Calculated properties

The (001) face of Co3 Cu2 in Immm, no. 71 (film thickness 19.0 Å) was studied in r2SCAN meta-GGA, where its work function φ equals 4.5 eV.
Within GGA-PBE, a (110) slab of Cd1 Pb1 Pt1 (roughly 9 angstroms thick) is found to have a work function φ of 4.2 eV.